DFT results

the gas-phase dissociation ZnMe⁺ → Zn + CH3⁺ was studied in ωB97M-V//ωB97X-D3(BJ) (remark: not checked against measurements), where its dissociation energy D_0 equals 3.13 eV.

the reaction SiH₂Cl⁺(g) → SiH₂⁺(g) + Cl(g) was studied in ωB97M-V//ωB97X-D3(BJ) (remark: not checked against measurements), where its dissociation energy D_0 equals 4.90 eV.